Computed values

EV93 gives the (110) RuEu2H6 surface in Fm-3m (thickness t = 5.2 Å) a work function of 2.15 eV.
HSE06 gives the (110) Cu2Pd3V surface in P4/mmm (thickness t = 11.6 Å) a work function of 4.70 eV.